DFT results

formula	space group	method	plasma frequency of the Drude term [eV]
tetragonal Y₂Pt₂In	No. 127	r2SCAN, from the optical spectrum	4.38